r2SCAN+D3(BJ) run on ordered BiSbTe₀.₅Se₂.₅, 2D sheet finished: E_vac − E_VBM = 5.78 eV